First-principles data

| Compound | System | Functional | Remark | Result |
|---|---|---|---|---|
| amorphous HfO2 with 6.7 OH per nm² | reaction O-H* + Hf(NMe2)4 → O-Hf(NMe2)3* + HNMe2 (Hf(NMe2)4 = tetrakis(dimethylamido)hafnium) at a full inhibitor layer of FC6H4NH2 (bound by FC6H4NH2 + OH* → C6H5NF* + H2O; 3.3 per nm²), 1.19 nm² cell, gas at 10 Pa | transition-state theory on HSE06-D3(BJ)//r2SCAN+rVV10 | not checked against measurements; a surface atom is drawn up, over an unknown barrier; from a constrained structure, not a true saddle; one patch of a glass that a learned potential made; the inhibitors move aside, over an unknown barrier; with estimated vibrations | Arrhenius activation energy of the surface reaction starting from the adsorbed state at 250 °C 1.21 eV; lg(k/s⁻¹) for the reaction starting from the adsorbed state, 250 °C -1.7; log10 of the reverse rate constant in s⁻¹ at 250 °C 9.3; log10 of the probability of reaction per gas-surface collision at 250 °C -13.7 |
| clean TiN(100) | reaction [C4H10Si]H* + MoCl5 → [C4H10Si]MoCl4* + HCl at a full inhibitor layer of butylsilane (bound by SiH3(nBu) → SiC4H11* + ½ H2; 5.6 per nm²), less one molecule per cell,, cell footprint 1.78 nm² | r2SCAN+rVV10 | not checked against measurements; other bonds change too | net reaction energy with reactants and products at infinite separation 0.41 eV |
| amorphous SiO2 surface bearing 4.1 OH groups per nm² | HfCl4 adsorbed on a full inhibitor layer of phenylphosphonic acid (bound by PhPO3H2 + OH* → PC6H6O3* + H2O; 3.4 per nm²), less one molecule per cell,, cell footprint 1.45 nm² | transition-state theory on optB88-vdW//r2SCAN+rVV10 | not checked against measurements; one patch of a glass that a learned potential made; the slab has a lower form; with estimated vibrations | activation energy of non-dissociative desorption at 250 °C (Arrhenius) 1.96 eV; base-10 logarithm of the rate constant for desorption of the intact molecule in s⁻¹ at 150 °C -5.4; base-10 logarithm of the rate constant for desorption of the intact molecule in s⁻¹ at 250 °C -0.9; base-10 logarithm of the rate constant for desorption of the intact molecule in s⁻¹ at 350 °C 2.1 |
| clean W(110) surface | reaction Mo(PhEt)2 → C16H19Mo* + H* (by C-H scission; Mo(PhEt)2 = bis(ethylbenzene)molybdenum) at a full inhibitor layer of aniline (bound by aniline → C6H6N* + ½ H2; 2.7 per nm²), less one molecule per cell,, supercell area 1.48 nm², p_gas = 10 Pa | transition-state theory on rev-vdW-DF2//r2SCAN+rVV10 | not checked against measurements; with estimated vibrations | log10 of the reverse rate constant in s⁻¹ at 250 °C 4.4 |